Li$_{2}$HgSiO$_{4}$ (space group Pc, #7), hydrogen at an interstitial site by the study of a defect in DD-RSH-CAM (with r²SCAN's lattice and size correction) -> H$_{i}$ donor transition level below the CBM, calculated with DD-RSH-CAM 0.55 eV, DD-RSH-CAM acceptor transition level of the defect relative to the valence band maximum 4.83 eV, DD-RSH-CAM depth of the defect's deepest level from the nearer band edge 0.55 eV, ΔE$_{form}$(H_i, q = +1, E$_{F}$ = E$_{VBM}$) from DD-RSH-CAM with a H$_{2}$(g) reservoir -3.13 eV
Zn4GeSiO8 (space group F-43m), interstitial H by the study of a defect in DD-RSH-CAM (with r²SCAN's lattice and size correction) -> H$_{i}$ donor transition level below the CBM, calculated with DD-RSH-CAM 0.61 eV, DD-RSH-CAM acceptor transition level of the defect relative to the valence band maximum 4.96 eV, DD-RSH-CAM depth of the defect's deepest level from the nearer band edge 0.61 eV, ΔE$_{form}$(H_i, q = +1, E$_{F}$ = E$_{VBM}$) from DD-RSH-CAM with a H$_{2}$(g) reservoir -2.71 eV
BiInO$_{2}$F$_{2}$ (space group P2/c, #13), hydrogen at an interstitial site by the study of a defect in DD-RSH-CAM (on r²SCAN+rVV10's structures) -> H$_{i}$ donor transition level below the CBM, calculated with DD-RSH-CAM 0.45 eV, DD-RSH-CAM acceptor transition level of the defect relative to the valence band maximum 4.45 eV, DD-RSH-CAM depth of the defect's deepest level from the nearer band edge 0.45 eV
Li2HgGeO4 (space group Pmn21), hydrogen interstitial defect (H(i)) by a hydrogen-like model (on r²SCAN's band mass) (remark: a hydrogen-like estimate) -> H$_{i}$ donor transition level below the CBM, calculated with DD-RSH-CAM 0.05 eV, DD-RSH-CAM depth of the defect's deepest level from the nearer band edge 0.05 eV
AsON (space group Pmn2$_{1}$, #31), hydrogen at an interstitial site by a hydrogen-like model (on r²SCAN+rVV10's band mass) (remark: a hydrogen-like estimate) -> H$_{i}$ donor transition level below the CBM, calculated with DD-RSH-CAM 0.02 eV, DD-RSH-CAM depth of the defect's deepest level from the nearer band edge 0.02 eV